Al4As3Sb in Pmm2, no. 25, antimony-site tellurium (Te_Sb), sublattice concentration 1/4 by GGA-PBEsol -> calculated largest spacing between adjacent energy levels near the Fermi level 0.846 eV, calculated HOMO-LUMO gap 0.000 eV
B2NP in R3m, no. 160 by GGA-PBE (remark: without LO-TO splitting) -> ω_max(Γ) 971 cm-1